tetragonal Hf2CuAs4 [P-4m2], Ni replacing Cu, site fraction 1/4 by SOGGA → density of states within about 0.4 eV of the Fermi energy 0.264 states/eV per atom
rhombohedral La2AsTe [R-3m], Pb replacing As, x_Pb = 25% by r2SCAN → density of states within about 0.4 eV of the Fermi energy 0.396 states/eV per atom
SrLa2, (110)-oriented film, ~8 Å thick by LDA+U+SOC → work function Φ 2.9 eV
hexagonal ScAl2 (11-20) surface [P6/mmm], 13.4 Å thick by HSE06 → work function Φ 4.4 eV
tetragonal SrPdRuGe2 (100) surface [I-4m2], 6.3 Å thick by optB88-vdW → density of states within about 0.2 eV of the Fermi energy 0.582 states/eV per atom
tetragonal SrIrSi [P4/nmm] by HSE06 → density of states within about 0.4 eV of the Fermi energy 0.407 states/eV per atom
tetragonal Na2TlPS4 (100) surface [I-42m], 3.5 Å thick by r2SCAN → surface formation energy 0.3 J m-2
rhombohedral Ta2V3Co [R-3m], neutral Co-on-vanadium antisite, supercell of 24 atoms by r2SCAN → density of states within about 0.4 eV of the Fermi energy 1.078 states/eV per atom
tetragonal Ca2ScAg3 [P4/mmm], neutral missing Ag atom (13-fold site), 24-atom cell, chemical potentials of the pure elements by r2SCAN → formation energy E_f 1.3 eV
trigonal NaMgCuF6 [P312] by r2SCAN → magnetization M 0.2 Bohr magnetons per atom
rhombohedral Al2NP (11-20) surface [R3m], 6.9 Å thick by r2SCAN → surface formation energy 0.6 J m-2
monoclinic ordered InSe0.75S0.25 [P2/m], 2D slab, number of layers: 2 by r2SCAN+D3(BJ) → CBM depth below vacuum 4.4 eV
HfSnO4 [I-4m2], neutral Hf vacancy, 30-atom cell by PBEsol → total spin moment ms of the cell 4 μB, highest spin moment of any atom 0.466 μB
InRhO3 perovskite (001) surface, 5.3 Å thick by r2SCAN → E_vac − E_VBM 5.3 eV
cubic SrPo (001) surface [Fm-3m], 10.1 Å thick by HSEsol → CBM depth below vacuum 2.4 eV
rhombohedral ordered CdS0.8Se0.2 (11-20) surface [R-3m], 5.8 Å thick by r2SCAN → density of states within about 0.2 eV of the Fermi energy 0.246 states/eV per atom
Th3P4-type Pa3As4, Sb replacing As, site fraction 1/16 by r2SCAN → density of states within about 0.4 eV of the Fermi energy 1.714 states/eV per atom
Pt4NiCu4 [I4/mmm], (001) surface, 7.3 Å film by r2SCAN → surface formation energy 2.0 J m-2
Co3Ni4 [I4/mmm] by mBEEF → density of states within about 0.4 eV of the Fermi energy 0.896 states/eV per atom, spin polarization near EF -70.19 %, highest spin moment of any atom 1.940 μB
monoclinic ordered Ba2PdTe0.75S0.25 [C2/m] by r2SCAN → directionally averaged hole effective mass (harmonic mean) 0.327 mₑ, mixing energy relative to Ba2PdS and Ba2PdTe in the Imma structure 23.64 meV/atom
tetragonal Hf2RhAu3 [P4mm] by PBEsol → lowest optical-branch frequency at the BZ center (negative for an imaginary mode) 71.02 1/cm
Mg2CdHgSe4 [Cm], (010) surface, 4.3 Å film by LDA → E_vac − E_VBM 6.2 eV
tetragonal Y2RuF2 (100) surface [I4/mmm], 7.0 Å thick by PET-MAD-S 1.6 (machine-learned potential) → surface formation energy 1.2 J m-2
In2S2Se, Sb replacing Se in a sheet, x_Sb = 11.1% by MS0 → highest spin moment of any atom 0.174 μB
orthorhombic TiMo5IrAg [Pmm2], Pb replacing Ag, site fraction 1/4 by PBEsol → density of states within about 0.4 eV of the Fermi energy 0.992 states/eV per atom
tetragonal Ir3CuAl4 [P4/mmm], neutral missing Ir atom (site 2 of 2), 32-atom cell, chemical potentials of the pure elements by PBEsol → formation energy E_f 1.7 eV
rhombohedral KIrF6 (11-20) surface [R-3m], 7.6 Å thick by LDA → magnetization M 0.2 Bohr magnetons per atom
PdAu3Sn6 [P21/c], (001) surface, 19.2 Å film by HSE06 (remark: doubtful) → density of states within about 0.2 eV of the Fermi energy 0.316 states/eV per atom
rhombohedral Pd3Ni3In14 [R3m], Pt replacing Ni, site fraction 1/6 by r2SCAN → ΔE_sub -1.2 eV
Ba2HgS3 [Pnma], neutral S vacancy (site 2 of 3), 48-atom cell, from the pure elements by vdW-DF-C09 (remark: doubtful: it includes the strain energy of another functional's geometry) → formation energy E_f 2.8 eV
MgLaPd [P-62m], (10-10) surface, 6.6 Å film by PBEsol → density of states within about 0.2 eV of the Fermi energy 0.864 states/eV per atom
rhombohedral PdNi2Si4 (11-20) surface [R-3m], 9.1 Å thick by HSE06 → calculated bandgap 0.0 eV